Compound, Space group, Functional, Hole mass (harmonic mean over directions) [m_e]
K2MgSnSe4, I-4, rMGGAC, 0.895